DFT results

With DFT-r2SCAN, we obtain for RbSr4BiCu2O8 in #2 a volume of 16 Å³/atom.